First-principles data

[r2SCAN+rVV10] Be2P2Se6 (space group R-3): smallest vertical gap to the next band up among states near the conduction band edge = 0.27 eV, minimum splitting between the top two valence bands near the VBM = 0.47 eV, avg. intralayer hole eff. mass = 0.38 m₀